Computed values

the transition state for diffusion of O into the Al/Co-terminated CoAl(110) surface (the most weakly bound atom of an adsorbed layer of 10.3 O atoms/nm² (7 per cell), with the others left on the surface, between its most stable site on the surface and that up to 2.15 Å deep) was studied in rev-vdW-DF2 (remark: magnetic, but relaxed without spin), where its wavenumber ν̃ of the lower of two localised O modes across the path in a static lattice equals 547 cm⁻¹ and its O vib. freq. (fixed host, higher of 2 modes ⊥ to path) equals 762 cm⁻¹.

Within r2SCAN ΔSCF, an O atom (neighbours Ga at 1.83 Å (which has 4 O), Ga at 1.89 Å (5 O), Zn at 1.97 Å (5 O)) in a-In–Ga–Zn–O with cation ratio In:Ga:Zn = 3:1:1 (defect-free quenched configuration #4) (remark: not checked against measurements; a learned potential made the glass) is found to have a XPS chemical shift ΔEb of the O 1s level relative to its mean in the defect-free film of 0.32 eV.

dissociative electron capture by GaCl to give Ga + Cl⁻ in the gas phase was studied in r2SCAN-D4//ωB97X-D3(BJ) (remark: not checked against measurements), where its thermodynamic threshold (T = 0 K) equals 1.23 eV.

Ca-doped polar orthorhombic HfO2 (Pca2₁) with Ca on 3.12% of cation sites and charge-compensating vacancies on 1.56% of O sites (in-plane lattice fixed to the polar phase's (001) plane at -3% biaxial strain, most stable orientation of this phase, one Hf31CaO63 special quasirandom structure) was studied in HSE06 on r2SCAN+rVV10 geometries (remark: not checked against measurements), where its theoretical energy band gap (counting any defect levels) equals 5.23 eV.

Within r2SCAN+rVV10, the reaction GeH3* → GeH2* + H* (decomposition of an adsorbed fragment; the group's H moves to a surface Si atom that is two bonds from its site, and its Ge atom bonds to a surface Si atom that is bonded to its site) at the two atoms of one dimer (Si-GeH3 and Si-H) on otherwise clean Si(001)-2x1 strained in plane by +3.0% (2.51 nm² surface cell) (remark: this method missed its lab check on barriers; a bare dimer is flat rather than buckled in some state; on this stretched face a flat dimer may be lower; the path was followed in a higher electronic state) is found to have a forward activation energy of 0.59 eV and a reverse activation energy of 0.91 eV.

the gas-phase ion-pair formation e⁻ + IrCl(NH2) → IrCl⁺ + NH2⁻ + e⁻ was studied in r2SCAN-D4//ωB97X-D3(BJ) (remark: not checked against measurements; a ground state's spin is unsure), where its thermodynamic threshold (T = 0 K) equals 12.10 eV.

the aqueous oxidation of the Si-Si bond of SiH(SiH3)2-SiH3 (a cluster model of silicon) by peracetic acid with HF (extra explicit H2O: 3, etchant: 1 M and preassociated, oxidation: single-step) was studied in ωB97M-V/C-PCM//B3LYP-D4 (remark: this method missed its lab check; the change with temperature is unreliable), where its log10 of the per-bond transition state theory rate in s⁻¹ at 80 °C with 1 M preformed etchant complex equals -6.8.

Within PBEsol ΔSCF on r2SCAN+rVV10 geometries, a C atom (bonded to H and 2 N; C-N 1.33 to 1.35 Å) of intact adsorbed 1,2,4-triazole on 1 ML H(fcc)/Ru(0001) (adsorbed at an areal density of 0.99/nm²) (remark: its lab check passed, but had no case like this) is found to have a C 1s core-level binding energy (CLBE, Fermi-level reference, aligned to one measured peak) of 285.92 eV.

gaseous IrCp(C2H4)2 (name: (cyclopentadienyl)bis(ethylene)iridium) was studied in binary-encounter-Bethe (BEB) theory on Hartree-Fock orbitals with an ωB97M-V threshold (remark: not checked against measurements; Hartree-Fock's electronic state may differ from DFT's), where its total electron ionization cross section at 8 eV equals 0.109 Å², its total electron ionization cross section at 10 eV equals 0.728 Å², its total electron ionization cross section at 12 eV equals 2.20 Å², its total electron ionization cross section at 15 eV equals 5.06 Å², its total electron ionization cross section at 20 eV equals 10.7 Å² and its total electron ionization cross section at 30 eV equals 19.1 Å².

gaseous SiCl(NCO) (name: chloro(isocyanato)silicon) was studied in CCSD(T)//ωB97X-D3(BJ) (remark: not checked against measurements), where its vertical ionization potential equals 9.88 eV, its ionization energy (adiabatic) equals 9.37 eV, its VEA equals 0.93 eV, its adiabatic electron affinity (EA_a) equals 1.22 eV and its VDE (anion) equals 1.47 eV.

an additional lanthanum atom in the amorphous Al2SiO5 matrix (average of the lowest-energy sites of the cells) was studied in r²SCAN (remark: not checked against measurements; a learned potential made the glass; a charge between them is left out, as it didn't stay on the guest), where its (3+/1+) thermodynamic transition level above the valence band edge equals 3.20 eV.

the 180-degree domain wall lying in (010) in ferroelectric Pca21 Hf0.5Zr0.5O2 (with the tetragonal pattern reversed and the polar layers in register, which is locally Pbca, cations ordered in planes that alternate along c, at +1% biaxial strain across the polar axis) was studied in r2SCAN+rVV10 (remark: not checked against measurements), where its theoretical energy band gap (of a single domain, on the supercell's k-mesh) equals 4.50 eV, its theoretical energy band gap (with the walls, on the supercell's k-mesh) equals 4.43 eV, its VBM position relative to the single-domain VBM equals -0.01 eV and its ΔE_CBM (vs. single domain) equals -0.07 eV.

An oxygen–titanium divacancy (VO–VTi) in rutile TiO2 (charge -1, spin 1/2, about C1 symmetry, nucleus: O with 2 Ti at 1.98 to 2.01 Å, with the most spin) was studied in HSE (remark: this charge is never the stable one), where its principal component of A(¹⁷O) with the smallest absolute value equals 81.3 MHz, its ¹⁷O HFC principal value Aii (second largest in magnitude) equals 83.0 MHz, its ¹⁷O HFC principal value Aii (greatest in magnitude) equals -299 MHz and its core contribution to the ¹⁷O Fermi contact term equals 111 MHz.

the Ir(CH2CHCH2)(CO)3/Al(N(CH3)2)3/H2 thermal ALD process for IrAl on Al/Ir-terminated IrAl(110) (doses: 10 Pa for 2 s then 100 Pa for 10 s then 100 Pa for 10 s, with 5 s purges) was studied in a mean-field microkinetic model on optB88-vdW//rev-vdW-DF2 (worse than guessing on published processes) (remark: this model missed its lab check; growth from the precursor alone may be false; the model has no sink for the precursor's carbon, so any that stays limits growth; no growth of IrAl, with solid C favoured; that may be false, as this functional puts deposition too far uphill; not yet steady), where its net growth per cycle of aluminum at a deposition temperature of 100 °C equals 0.00 atoms/nm² and its net growth per cycle of iridium at a deposition temperature of 100 °C equals 0.040 atoms/nm².

Within r²SCAN, substitutional N at the O site in a-InGaZnO with In:Ga:Zn = 10:1:1 (averaged over sites, EF = CBM, ½N2 and ½O2 references) (remark: a learned potential made the glass; not checked against measurements, and a related check on crystals missed) is found to have a formation energy in charge state +1 of 5.00 eV and a formation energy in charge state -1 of 4.50 eV.

Within RPBE//rev-vdW-DF2, surface-bound CH3CHCH3 on aluminum-terminated Al3Ti(110) (remark: the same calculation in rev-vdW-DF2 missed its lab check) is found to have an E_f (vs. CH4(g), H2(g)) of 2.58 eV.

Within r²SCAN, 90° Shockley partials in cubic InAs (space group #216) (Burgers vector 1/6⟨112⟩, line along ⟨110⟩, glide plane (111), core structure: glide set, with the double-period reconstruction, dipole array with cores 21 Å apart) (remark: the same calculation in HSE06 missed its lab check; a filled level lies in the conduction band, which a lone core would probably empty) is found to have an E_HOMO − E_VBM(bulk) over both dislocation cores, with bulk Eg = 0.08 eV of 0.22 eV and a lowest unoccupied state above the bulk valence band maximum, over both dislocation cores, for a bulk band gap of 0.08 eV of 0.37 eV.

Within r²SCAN, substitutional P on the N site (PN) in β-Si3N4 (space group #176) (charge q = +2, host site N (CN 3, d(N–Si) = 1.73 Å)) is found to have a Bader charge on a single N atom at 3.3 Å from the defect centre of -2.29 e.

Within scalar-relativistic r2SCAN, a pair of neutral Sc and Zr atoms in vacuum (most stable electronic state found) is found to have an E_HOMO at R = 2 Å of -3.17 eV and an E_HOMO at R = 2.2 Å of -3.16 eV.

Within B3LYP-D4/C-PCM with no outer waters, the [Te(OH)3(H2O)2]⁺ cation in water (distorted square-pyramidal environment, total spin 0) is found to have an O-H bond distance (most positive H) of 0.972 angstrom, a ZPE of 229.6 kJ mol⁻¹ and a coordination number of tellurium of 5.

Within r2SCAN+rVV10, the reaction La-O + H2O → La-OH + H-O of one molecule with one La-O bond in La2Si2O7 in the amorphous state (at one 2.36 Å bond picked for a low product, with the attacked La bonded to 7 O, and the leaving O to 3 La at angles of 109° and 110° to the bond, before the molecule comes) (remark: a learned potential made the glass) is found to have a Bader charge on La at the site of attack of 2.18 e and a q_Bader(leaving O) of -1.33 e.

Within HSE06 on r2SCAN geometries, a Ga atom (neighbours O at 1.83, 1.85, 1.85 and 1.85 Å; nearest metal In at 2.99 Å; 2.72 Å from the defect) at interstitial H (charge 0; as H on metal; nearest metals Zn at 1.9 Å, Ga at 2.7 Å, Ga at 3.0 Å, Ga at 3.2 Å and Zn at 3.4 Å) in a-In–Ga–Zn–O with cation ratio In:Ga:Zn = 1:2:1 (remark: a learned potential made the glass; the structure isn't a minimum in HSE06; this method's Ga and In couplings were 30 to 70% too small in two measured radicals; the isotropic part lacks core polarization; this form is never the stable one in HSE06) is found to have a ⁶⁹Ga isotropic HFC constant of -21.0 MHz, a principal ⁶⁹Ga hyperfine coupling constant of smallest magnitude of -18.9 MHz, a gallium-69 principal hyperfine parameter A of intermediate magnitude of -21.8 MHz and a largest-magnitude principal value of the ⁶⁹Ga hyperfine tensor of -22.4 MHz.

Within ωB97M-V//ωB97X-D3(BJ), dissociative electron attachment to gas-phase NF2Cl yielding Cl⁻ and NF2 (remark: not checked against measurements) is found to have a thermodynamic threshold (T = 0 K) of -2.09 eV.

A Ni interstitial (Ni_{i}) in sinoite (Si2ON2) was studied in r2SCAN with HSE06 band edges (remark: a lower state may be missing; such peaks were too low in GaN), where its Eem (radiative h⁺ capture, initial charge 0) equals 1.82 eV.

Within r2SCAN+rVV10, a polar tetragonal (P4mm) BaTiO3(001) slab between the (001) faces of two short-circuited platinum electrodes (13 cation planes thick, ending in BaO, fcc Pt strained to fit the film, abrupt single-domain model, planes counted from the interface that the polarization points away from) (remark: not checked against measurements) is found to have an average cation charge from Bader analysis in cation layer 7 of 1.56 e, an average cation charge from Bader analysis in cation layer 8 of 2.28 e, an average cation charge from Bader analysis in cation layer 9 of 1.57 e, an average cation charge from Bader analysis in cation layer 10 of 2.28 e, an average cation charge from Bader analysis in cation layer 11 of 1.57 e and an average cation charge from Bader analysis in cation layer 12 of 2.27 e.

Within PBE0-D3(BJ)//ωB97X-D3(BJ), the gas-phase dissociative electron attachment e⁻ + ZnMe(OPh) → ZnMe⁻ + OPh (remark: not checked against measurements) is found to have a thermodynamic threshold (T = 0 K) of 2.29 eV.

the removal of one bromine atom from an isolated AlBr3(CO) molecule to leave AlBr2(CO) was studied in PBE0-D3(BJ)//ωB97X-D3(BJ) (remark: not checked against measurements), where its dissociation energy at 0 K equals 4.11 eV.

a supported Ir_5 cluster on a single layer of WS2 (lowest-energy structure found, unreacted with the surface) was studied in GGA-PBEsol (remark: the same calculation in r2SCAN+rVV10 missed its lab check), where its binding energy per atom relative to isolated adatoms (positive = bound) equals 1.62 eV, its binding energy of one atom to the rest of the adsorbed cluster, relative to an isolated adatom (positive if bound) equals 2.53 eV, its formation energy per metal atom (reference: bulk metal) equals 3.02 eV and its per-atom atomisation energy of the adsorbed cluster into gas-phase atoms, leaving the clean slab equals 5.36 eV.

Within HSE, substitutional S on the O site (SO) in alpha-quartz SiO2 (space group #154) (chemical potentials referenced to the elemental phases) (remark: not checked against measurements) is found to have a formation energy (EF = Eg/2) of 4.19 eV, a lowest-formation-energy charge state at midgap of 0.00 e, a formation energy (charge +1, Fermi level at VBM) of 2.64 eV, a formation energy (charge 0, Fermi level at VBM) of 4.19 eV and a formation energy (charge -2, Fermi level at VBM) of 19.51 eV.

a slab model of the tetragonal ZrO2 (110) surface (P42/nmc, free-standing, 6 cation layers) (indexed with a = 3.6 Å, b = 3.6 Å, c = 5.2 Å, coverage of 2 HF per 26 Å² on each surface) was studied in r2SCAN+rVV10 (remark: not checked against measurements), where its effective co-ordination number of cation layer 1, counting inwards from each face and averaging the two equals 7.5, its effective co-ordination number of cation layer 2, counting inwards from each face and averaging the two equals 6.3 and its effective co-ordination number of cation layer 3, counting inwards from each face and averaging the two equals 6.7.

Within ωB97X-D3(BJ), the gas-phase reaction SiCl3(CH2CH2CH3) + Si(OH)3(Si(OH)3) → Si(OH)3(SiCl2(CH2CH2CH3)) + SiCl(OH)3 (second reactant: a molecular model of an oxygen vacancy, which is an Si-Si bond; surface modeled: silica) is found to have an entropy of reaction at 298 K and 1 bar of 1.2 J/(mol K) and a ZPE correction to ΔH_rxn of -0.5 kJ mol⁻¹.

Within PBE0-D3(BJ)/SMD//B3LYP-D4 with no outer waters, the aqueous equilibrium [Cu(H2O)4]⁺ + C2H2O2S²⁻ ⇌ [Cu(C2H2O2S)(H2O)2]⁻ + 2 H2O (ligand, in any protonation state: thioglycolate) (remark: the same calculation in ωB97M-V/SMD missed its lab check; the method's mean absolute error on like measurements is 8.8 log units) is found to have a decadic logarithm of the complexation constant at 25 °C of 23.7.